Calculations on Na₂CdInO₄ (P2/m) with DFT-r2SCAN yield a spin wave stiffness of 668 meV Å² and an exchange stiffness of 2.7 pJ/m.
With DFT-r2SCAN, we obtain for WPdPt (Imm2) a field gradient Vzz (W) of -5.84 ×10²¹ V/m² and a field gradient's asymmetry (W) of 0.84.
Calculations on ScHf₂NiIr₂Al₃ (Amm2) with DFT-r2SCAN yield a field gradient Vzz (Hf) of 17.7 ×10²¹ V/m² and a field gradient's asymmetry (Hf) of 0.23.
With DFT-r2SCAN, we obtain for Sc₂(CN₂)₃ (R3̄c) (calculated at 600 K) a frequency below which heat is carried (50%) of 76 cm-1 and a frequency below which heat is carried (90%) of 254 cm-1.
With r²SCAN+U, we obtain for MnRhSbO₆ (C2/c) a states at Fermi level with spin-orbit coupling of 0.33 per eV per atom.
With r²SCAN with HSE06 band edges, we obtain for oxygen-site chlorine in Ba₄Nb₂O₉ (P6₃/m) (12i site at (0.11, 0.36, 0.61), under the growth conditions most favorable for the defect) a formation energy with Fermi level in mid gap of 0.51 eV.
With DFT-r2SCAN, we obtain for VPtAl₂ (P4/mmm) a field gradient Vzz (Pt) of 24.1 ×10²¹ V/m² and a field gradient's asymmetry (Pt) of 0.00.
With DFT-r2SCAN, we obtain for MgIn₄Sn (C2/c) an energy above hull of 69 meV/atom.
Calculations on LaCoGaN (P4/nmm) with DFT-r2SCAN (remark: The state that began with all its spins parallel has lost its moments, and lies 1.1 meV per spin above this order in r2SCAN, which is far less than parallel spins do in the model. So its spins don't follow the model, and none of these values can be relied on) yield a Curie Weiss temperature of -270 K.
Calculations on Ni2Pd6Zn (Fmmm) with r²SCAN with spin–orbit coupling yield an orbital moments (spins along c, Ni) of 0.085 μB.
With DFT-r2SCAN, we obtain for V₄Ru₃Pt₂ (C2/m) a Curie temperature of 97 K, a mean field temperature of 182 K, a Curie Weiss temperature of 180 K, a spin wave stiffness of 197 meV Å² and an exchange stiffness of 1.4 pJ/m.
With r²SCAN+rVV10, we obtain for Cd₂AuGaTe₄ (I4̄2m) a field gradient Vzz (Au) of 5.81 ×10²¹ V/m², a field gradient's asymmetry (Au) of 0.00, a quadrupole coupling size (Au) of 76.8 MHz and a highest NQR line (Au) of 38.4 MHz.
With r²SCAN+rVV10, we obtain for Au(111) in contact with PdSi(111) a contact angle of 42 degrees.
With r²SCAN+rVV10, we obtain for LaFe (R3̄m) an elastic constant (C11) of 34.4 GPa.
Calculations on Ti₃PtZn₂ (P4mm) with r²SCAN with spin–orbit coupling yield a magnetic anisotropy constant of 0.23 MJ/m³ and a magnetic anisotropy energy of 0.14 meV per magnetic atom.
Calculations on YBO₂Se (Cmc2₁) (calculated at 300 K) with DFT-r2SCAN yield a median speed (heat carriers along the best direction) of 3.7 km/s.